Q: What does LDA give for GaZn2V (space group P4/mmm, tetragonal)?
A: The density of states within about 0.4 eV of the Fermi level is 0.437 states/eV per atom.

Q: What does HSE03 give for a neutral Mo vacancy in Nb4MoSi3 (space group C2/c) (32-atom cell)?
A: The density of states within about 0.4 eV of the Fermi level is 0.507 states/eV per atom.

Task: estimate the HSEsol result for Ta substituting for Ti in Ti3Ni4 (space group R-3) (1 in 12).
Answer: density of states within about 0.4 eV of the Fermi level 0.481 states/eV per atom

Task: estimate the HSE06 result for a neutral C-on-Si antisite (site 2 of 3) in WHf2Si3C6 (space group P3m1, trigonal) (36-atom cell).
Answer: density of states within about 0.4 eV of the Fermi level 0.142 states/eV per atom

Task: estimate the LDA result for Fe-site Ni (3-fold site) in Fe5B2Si (space group I4/mcm, tetragonal) (1 in 20).
Answer: density of states within about 0.4 eV of the Fermi level 1.015 states/eV per atom, spin polarisation near the Fermi level -38.02 %, net spin moment of the cell 28.1 μB and largest spin moment on one atom 1.845 μB

Q: What does optB88-vdW give for GeSi7C7Sn (space group Cm, monoclinic)?
A: The density of states within about 0.4 eV of the Fermi level is 0.075 states/eV per atom.

Task: estimate the rev-vdW-DF2 result for neutral interstitial C in Al9Co2Y3 (space group Immm, orthorhombic) (28-atom cell).
Answer: density of states within about 0.4 eV of the Fermi level 0.361 states/eV per atom

Q: What does HSE06 give for neutral interstitial O in InCu2Ca (space group Pmma, orthorhombic) (32-atom cell)?
A: The density of states within about 0.4 eV of the Fermi level is 0.300 states/eV per atom.